Calculated properties

| compound | space group | system | method | remark | substitution energy E_sub [eV] |
|---|---|---|---|---|---|
| AlFeRu2 | R-3m, rhombohedral | cobalt on the iron site, 1-in-8 replacement | DFT-r2SCAN | doubtful: it includes the strain energy of another functional's geometry | 0.83 |
| L12 CrPt3 | Pm-3m | Re substituting for Cr, 1 in 8 | MACE-MPA-0 (machine-learned potential) | - | 1.17 |
| SnZnNb14 | P4/mmm, tetragonal | zirconium on the niobium site (site 1 of 5), 1-in-28 replacement | MACE-MPA-0 (machine-learned potential) | - | 0.63 |
| Rb2AuCl | R-3m | Br substituting for Cl, 1 in 7 | DFT-PBEsol | - | 0.24 |
| ScY2MgC | P4/mmm, tetragonal | cadmium on the scandium site, 1-in-6 replacement | DFT-r2SCAN | - | 1.03 |
| GeSi3C3Sn | P1 | As substituting for C (site 6 of 6), 1 in 12 | rMS-RPBEl | doubtful: it includes the strain energy of another functional's geometry | 0.57 |
| AlAg7 | Fm-3m, cubic | silicon on the aluminum site, 1-in-4 replacement | AM05 | doubtful: it includes the strain energy of another functional's geometry | 0.83 |
| MoSnS2Se2 | P1, triclinic | antimony on the sulfur site (site 1 of 4), 1-in-12 replacement | DFT-HSE06 | doubtful: it includes the strain energy of another functional's geometry | 0.07 |
| TiPt7 | C2/m | Ta substituting for Ti, 1 in 4 | r2SCAN+SOC | doubtful: it includes the strain energy of another functional's geometry | 0.59 |
| ZrPd6Ga | P4/mmm | Ag substituting for Pd (next to 2 Ga, 8 Pd and 2 Zr), 1 in 24 | DFT-PBEsol | - | 0.52 |
| AuPtCa2 | Amm2, orthorhombic | palladium on the platinum site, 1-in-6 replacement | OFR2 | doubtful: it includes the strain energy of another functional's geometry | 0.48 |
| GaMo2C MAX phase | P63/mmc, hexagonal | magnesium on the gallium site, 1-in-8 replacement | DFT-HSE06 | - | 0.39 |
| Ti3Hf2N4 | P-3m1, trigonal | carbon on the nitrogen site (site 2 of 2), 1-in-16 replacement | DFT-HSE06 | - | 1.22 |
| MgCa3O4 | Pmmm, orthorhombic | gold on the magnesium site, 1-in-4 replacement | DFT (LDA) | doubtful: it includes the strain energy of another functional's geometry | 5.90 |
| L12 Ni3Ge | - | molybdenum on the germanium site, 1-in-8 replacement | DFT (LDA) | doubtful: it includes the strain energy of another functional's geometry | 1.27 |
| ScPtGaAl | Cmc21 | Cd substituting for Al, 1 in 8 | DFT-r2SCAN | - | 1.25 |
| BeCdSn2As4 | I-4 | Si substituting for Sn (site 2 of 2), 1 in 8 | DFT-HSE06 | doubtful: it includes the strain energy of another functional's geometry | -0.02 |
| 4H-germanium | - | substitutional bromine impurity (site 2 of 2), 1-in-32 replacement | DFT-HSE06 | doubtful: the cell, or its vacuum, may be too small for this result | 1.93 |
| chalcopyrite zinc silicon arsenide | - | indium on the zinc site, 1-in-8 replacement | MACE-MPA-0 (machine-learned potential) | - | 0.31 |
| Al2Ti3HfC2 | P3m1, trigonal | niobium on the titanium site (site 3 of 3), 1-in-12 replacement | DFT-r2SCAN | - | 0.23 |
| sodalite-type tetracalcium trialuminate | - | antimony on the calcium site, 1-in-8 replacement | DFT-PBEsol | - | 6.17 |
| Zn7S4Se3 | R3 | As substituting for Se, 1 in 6 | AM05 | doubtful: it includes the strain energy of another functional's geometry | 2.25 |
| SnGe2Si7 | Imm2 | Ga substituting for Si (site 4 of 7), 1 in 35 | r2SCAN+rVV10 | doubtful | 0.26 |
| Pt2Ag3 | R-3m | Zn substituting for Ag (next to 6 Ag and 6 Pt), 1 in 21 | rev-vdW-DF2 | doubtful: it includes the strain energy of another functional's geometry | -0.73 |
| PtRh2YB | P2/m, monoclinic | zirconium on the yttrium site, 1-in-6 replacement | DFT-r2SCAN | - | 0.86 |
| C15 Co2Nb | Fd-3m, cubic | magnesium on the cobalt site, 1-in-16 replacement | DFT-r2SCAN | - | 1.11 |
| AlGa2La4 | R-3m, rhombohedral | copper on the gallium site, 1-in-8 replacement | DFT-PBEsol | - | 0.98 |
| LiNbO3-type zinc metagermanate | R3c, rhombohedral | tellurium on the zinc site, 1-in-8 replacement | DFT-PBEsol | doubtful: two programs disagree under PBEsol | 4.75 |
| Cr3Ir | Pm-3n | W substituting for Ir, 1 in 8 | MACE-MPA-0 (machine-learned potential) | - | 1.16 |
| Sc6As5Te | C2/m, monoclinic | yttrium on the scandium site (site 2 of 2), 1-in-18 replacement | DFT-PBEsol | - | -0.22 |
| Cr2Ti | Fd-3m, cubic | rhodium on the titanium site, 1-in-8 replacement | DFT-r2SCAN | - | 0.59 |
| MoO3-II | P21/m | Bi substituting for Mo, 1 in 8 | SOGGA11 | doubtful: it includes the strain energy of another functional's geometry | 7.62 |